First-principles data

With rev-vdW-DF2, we obtain for Pb at the Ga position (Pb_Ga) (site 1 of 2) in Al₂Ga₂InSb₅ (space group Cm, No. 8) (1 in 6) (remark: doubtful) a substitution energy of 0.82 eV.
With r²SCAN+SOC, we obtain for Ga at the Al position (Ga_Al) in AlPdPt₂ (space group Fmmm, No. 69) (1 in 8) (remark: doubtful: it includes the strain energy of another functional's geometry) a substitution energy of 0.88 eV.
With r²SCAN+SOC, we obtain for the (110) surface of AuInSn (space group F-43m) (4.7 Å film) (remark: doubtful: it includes the strain energy of another functional's geometry) a surface energy of 0.62 J/m2.
Calculations on a neutral H interstitial (Hᵢ) in vacancy-ordered double perovskite rubidium hexachlorozirconate (space group Fm3̄m, No. 225) (36-atom cell) with WC yield a net spin moment of the cell of 1 μB and a largest spin moment on one atom of 0.345 μB.
Calculations on S at the O position (S_O) in CuAg₃O₂ (space group R3̄m, No. 166) (1 in 8) with DFT (r2SCAN) yield a calculated widest gap near the Fermi level of 0.430 eV and a calculated gap between filled and empty levels of 0.430 eV.
With hybrid DFT (HSE06), we obtain for Zn₂NiY₃ (space group P2/m, No. 10) a density of states within about 0.4 eV of the Fermi level of 0.530 states/eV per atom.
With hybrid DFT (HSE06), we obtain for the (112̄0) face of Ga₂PtBa (space group R3̄m, No. 166) (8.6 Å film) a density of states within about 0.2 eV of the Fermi level of 0.680 states/eV per atom.
With DFT (PBEsol), we obtain for Mg substituting for Pt in L12 Pt3Ag (space group Pm-3m) (1 in 24) a density of states within about 0.4 eV of the Fermi level of 0.861 states/eV per atom.
Calculations on CuMo (space group P4/mmm, No. 123) with DFT (PBEsol) yield a volume of 13.3 Å³/atom.
With hybrid DFT (HSE06), we obtain for a neutral La vacancy (V_La) (site 1 of 3) in Ir₃La₇ (space group P6₃mc, No. 186) (40-atom cell, Ir-rich) (remark: doubtful: it includes the strain energy of another functional's geometry) a formation energy of 1.78 eV.
Calculations on the (110) face of AlPd₂Zr₂Sb (space group I4̄2d, No. 122) (4.4 Å film) with HISS+SOC (remark: doubtful: it includes the strain energy of another functional's geometry) yield a surface energy of 1.79 J/m2.
Calculations on Fe at the Co position (Fe_Co) (6-fold site) in Al₅Co₂ (space group P6₃/mmc, No. 194) (1 in 8) with r²SCAN+rVV10 yield a substitution energy of 1.18 eV.
Calculations on RuLaGe₃ (space group I4mm, No. 107) with hybrid DFT (HSE06) (remark: doubtful: it includes the strain energy of another functional's geometry) yield a formation energy of -0.72 eV/atom.
With DFT (r2SCAN), we obtain for the (10-11) surface of TiIr3 (space group P63/mmc) (9.6 Å film) a mean distance to the nearest neighbour of 2.628 Å, a distance between the film's outermost nuclei of 8.911 Å and a shortest distance between two atoms of 2.594 Å.
Calculations on Ge at the C position (Ge_C) in Y₂CI₂ (space group R3̄m, No. 166) (1 in 7) with r²SCAN+D3(BJ) yield a lattice constant a of 3.908 Å, a lattice constant c of 31.46 Å, a mean distance from the doped site to its 6 nearest neighbours of 2.796 Å and a change in volume per atom of 2.865 %.
Calculations on In₄Mg₄Ba₅ (space group P1̄, No. 2) with r²SCAN+SOC yield a density of states within about 0.4 eV of the Fermi level of 0.764 states/eV per atom.